| Formula | Symmetry | Theory | Result | observed |
|---|---|---|---|---|
| LiPd6In8 | R-3 | r2SCAN | density 8.85 g/cm³; energy above competing phases 3 meV/atom; cohesive energy 3.59 eV/atom; states at Fermi level 0.29 per eV per atom | - |
| Sr5Bi3O | I4/mcm | r2SCAN | density 5.92 g/cm³; energy above competing phases 13 meV/atom; cohesive energy 3.62 eV/atom | - |
| Y3ZrO6 | R-3 | r²SCAN+rVV10 | density 5.24 g/cm³; energy above competing phases 90 meV/atom; cohesive energy 7.32 eV/atom | - |
| CsSb2F7 | C2/c | r2SCAN | density 4.62 g/cm³; energy above competing phases -9 meV/atom; cohesive energy 3.85 eV/atom | - |
| Ca3Te2S | C2/c | r²SCAN+rVV10 | density 3.90 g/cm³; energy above competing phases 57 meV/atom; cohesive energy 4.51 eV/atom | - |
| ScNi4Sn | F-43m | r2SCAN | density 8.28 g/cm³; energy above competing phases -19 meV/atom; cohesive energy 4.70 eV/atom; states at Fermi level 0.72 per eV per atom | - |
| Sr3Pd3Sn | Cmcm | r²SCAN+rVV10 | density 6.42 g/cm³; energy above competing phases 47 meV/atom; cohesive energy 3.91 eV/atom; states at Fermi level 0.51 per eV per atom | - |
| RbCd4P3 | R-3m | r²SCAN+rVV10 | density 5.24 g/cm³; energy above competing phases -5 meV/atom; cohesive energy 2.38 eV/atom | - |
| Ir11Zn6B5 | Pmm2 | r2SCAN | density 15.57 g/cm³; energy above competing phases -9 meV/atom; cohesive energy 5.68 eV/atom; states at Fermi level 0.25 per eV per atom | - |
| KSi3As3 | Pbam | r2SCAN | density 3.23 g/cm³; energy above competing phases -53 meV/atom; cohesive energy 3.69 eV/atom | - |
| wurtzite-derived Mg2PN3 | - | r2SCAN | density 3.12 g/cm³; energy above competing phases -244 meV/atom; cohesive energy 4.65 eV/atom | - |
| SrGa2O4 | P63 | r2SCAN | density 4.74 g/cm³; energy above competing phases 15 meV/atom; cohesive energy 5.14 eV/atom | - |
| Na4PbSi2Se6 | C2 | r²SCAN+rVV10 | density 4.29 g/cm³; energy above competing phases -18 meV/atom; cohesive energy 3.58 eV/atom | Na4PbSi2Se6 (monoclinic): density 4.19 g/cm³ (single crystal, calculated from X-ray cell) |
| KTbPdO3 | C2/m | HSE06 | density 6.53 g/cm³; energy above competing phases -9 meV/atom | - |
| La2Pd6Sb | Fm-3m | r2SCAN | density 9.32 g/cm³; energy above competing phases 79 meV/atom; cohesive energy 4.68 eV/atom; states at Fermi level 0.64 per eV per atom | - |
| Cu4NiS4 | I-42m | r2SCAN | density 5.00 g/cm³; energy above competing phases 35 meV/atom; cohesive energy 3.85 eV/atom; states at Fermi level 0.59 per eV per atom | - |